Calculated properties

We ran rev-vdW-DF2 on 1,3-cyclohexadiene dissociation (C6H8* → cyclo-CH2CHCHCHCHCH* + H*) on Mo(321) (chd: 1,3-cyclohexadiene) (remark: this method missed its lab check) and found that its Ea from the adsorbed reactant is 0.49 eV and its transition-state energy referenced to the vapour-phase reactant is -2.47 eV. We ran r2SCAN with spin–orbit coupling on AlHf3N (Cmcm, No. 63) (r2SCAN structure, axes a < c < b) and found that its resistivity–mean free path product for transport along a, constant-λ approximation is 8.07 ×10⁻¹⁶ Ω m², its product of bulk resistivity and electron mean free path for current along b, with constant mean free path is 63.4 ×10⁻¹⁶ Ω m², its c-axis ρ₀λ figure of merit in the constant-mean-free-path approximation is 20.3 ×10⁻¹⁶ Ω m² and its resistivity times electron mean free path (same λ for all states, from the directional mean of the conductivity) is 15.9 ×10⁻¹⁶ Ω m².